Calculated properties

## product complex of the gas-phase protolysis Ru(Me-amd)2(CO)2 + CH3CH(CH3)OH → Ru(CH3CH(CH3)O)(Me-amd)(CO)2 + HMe-amd, singlet; HMe-amd: N,N'-dimethylacetamidine, Me-amd: N,N'-dimethylacetamidinate
ωB97X-D3(BJ) results
Ru–N separation for the bond that undergoes scission in the reaction: 2.15 angstrom
Mayer bond order of the Ru–N bond broken in the reaction: 0.43
H–O separation for the bond that undergoes scission in the reaction: 1.57 angstrom
Mayer bond order of the H–O bond broken in the reaction: 0.19
Ru-O bond distance (bond that forms during the reaction): 2.09 angstrom
MBO(Ru–O) for the bond formed during the reaction: 0.53